KBa5BiZn3Ge5O19(O2) in P21 was studied in DFT-r2SCAN, where its shear elastic modulus equals 28 GPa and its E equals 73 GPa.
Within DFT-r2SCAN, Zr<sub>2</sub>CO(311) in Fd-3m, #227 is found to have a specific surface energy of 2.0 J m⁻².